Simulation summary

r2SCAN+rVV10 run on TaTe2 (R-3m) finished: tantalum 5d density of states at the Fermi energy per eV per tantalum atom = 1.35, tellurium 5s density of states at the Fermi energy per eV per tellurium atom = 0.009, tellurium 5p density of states at the Fermi energy per eV per tellurium atom = 0.23
r2SCAN run on monoclinic Ge₃SiTi₄ (P2₁/m, No. 11) finished: titanium 3d density of states at the Fermi energy per eV per titanium atom = 0.39, germanium 4s density of states at the Fermi energy per eV per germanium atom = 0.003, germanium 4p density of states at the Fermi energy per eV per germanium atom = 0.037, silicon 3p density of states at the Fermi energy per eV per silicon atom = 0.036
r2SCAN+rVV10 run on HfTeSe (P21/m) finished: hafnium 5d density of states at the Fermi energy per eV per hafnium atom = 0.034, tellurium 5s density of states at the Fermi energy per eV per tellurium atom = 0.00, tellurium 5p density of states at the Fermi energy per eV per tellurium atom = 0.007, selenium 4p density of states at the Fermi energy per eV per selenium atom = 0.005
r2SCAN run on trigonal Ag₂BaSrZn₂ (P3̄m1, No. 164) finished: barium 5d density of states at the Fermi energy per eV per barium atom = 0.87, strontium 4d density of states at the Fermi energy per eV per strontium atom = 0.71, silver 4d density of states at the Fermi energy per eV per silver atom = 0.029, zinc 3d density of states at the Fermi energy per eV per zinc atom = 0.004